Computed values

Formula & Case & Functional & Remark & Ground-state Bader charge of Ir [e] & Bader charge on core-ionised Ir, counting the hole's positive charge [e] \\
\hline
Ir(111) with a quarter monolayer of O adsorbed at fcc hollows in a (2×2) pattern & surface Ir atom (bonded to O and 9 Ir, and to C of the adsorbate; 1.0 Å below the adsorbate-free surface's top heavy atom) beside reacted CoCp(CO)2 (split into C6H5CoO (on Ir) and CO (on Ir)), surface coverage 0.98 nm⁻² & r²SCAN on r²SCAN+rVV10 geometries & other products may be lower & 0.27 & 0.10 \\